First-principles data

At the SevenNet-0+D3(BJ) (machine-learned potential) level, Mg6S5Se (space group C2/m) shows a bulk modulus of 75 GPa. According to PBEsol, Hf3Zn2 (space group P4/mmm) has a calculated band gap of 0.0 eV. According to r2SCAN+rVV10, Co5RuGe2Si (space group Amm2) has a formation energy of -0.1 eV per atom. At the PBEsol+SOC level, a Gd-on-Ta substitution in α-ditantalum carbide (1/18 substitution) shows a density of states within about 0.4 eV of the Fermi level of 0.398 states/eV per atom, a net spin moment of the cell of 7.244 μB, a largest spin moment on one atom of 6.759 μB and a largest orbital moment on one atom, in size of 0.004 μB.